the reaction CF2C(O)CHC(CF3)O* → CF3C(O)CHC(CF)O* + F* on Al/Cu-terminated η2-CuAl(001) (axes b < c < a) | RPBE//rev-vdW-DF2 (remark: not checked against measurements) | reaction energy (each species adsorbed separately) -1.72 eV
CHCHCHCCHCH* dissociation to CHCHCCHCCH* + H* at the (100) surface of rhodium | r²SCAN+rVV10//rev-vdW-DF2 (remark: not checked against measurements) | reaction energy (each species adsorbed separately) -0.33 eV
Ta(HI)NI₃* decomposition to TaNI₃* and HI* over the N-terminated (101̄1) facet of epsilon-TaN | rev-vdW-DF2 (remark: this method puts whole depositions too far uphill) | reaction energy (each species adsorbed separately) -1.07 eV
amorphous GeSe, reaction Ge-Ge + CH3OH → Ge-OCH3 + H-Ge of one molecule with one Ge-Ge bond, at one 2.55 Å bond picked for a low transition state, with the attacked Ge bonded to 1 Se and 3 Ge, and the leaving Ge to 3 Se and 1 Ge at angles of 110°, 110° and 127° to the bond | r²SCAN on r²SCAN+rVV10 geometries (remark: the same calculation in r2SCAN+rVV10 missed its lab check on reaction energies; a learned potential made the glass; other bonds change too) | reaction energy (from the free gas and the empty glass, negative if favourable) 1.27 eV
dissociation of SiH₃CH₃* into CH₃* and SiH₃* on the Si-terminated NiSi₂(111) slab precovered by PF₃ at 1.7 per nm², in-plane cell area 1.15 nm² | r²SCAN+rVV10//rev-vdW-DF2 (remark: not checked against measurements; an adsorbed state may be short-lived) | reaction energy (each species adsorbed separately) -1.10 eV
AlH(CH₃)₂* dissociation into AlH(CH₃)* and CH₃* on the Al/Ru-terminated RuAl(110) surface | optB88-vdW//rev-vdW-DF2 (remark: this method puts whole depositions too far uphill) | reaction energy (each species adsorbed separately) -0.32 eV
Ga₂O₃ in non-crystalline form, reaction Ga-O + H2S → Ga-SH + H-O of one molecule with one Ga-O bond, bond selected as typical, Ga–O distance 1.88 Å, first shell of 4 O for the attacked Ga and 3 Ga for the leaving O, Ga–O–Ga angles involving the bond 123°, 136° | PBE0-D3(BJ) on r²SCAN+rVV10 geometries (remark: the same calculation in r2SCAN+rVV10 missed its lab check on reaction energies; a learned potential made the glass; other bonds change too; the search is unsure in glasses with a metal; the molecule falls apart with no barrier; includes a lasting rearrangement of the glass) | reaction energy (from the free gas and the empty glass, negative if favourable) 2.12 eV
SiBr(a) → Br(a) + Si(a) on the Mo₅Si₃(110) surface terminated by Si | RPBE//rev-vdW-DF2 (remark: not checked against measurements) | reaction energy (each species adsorbed separately) -0.10 eV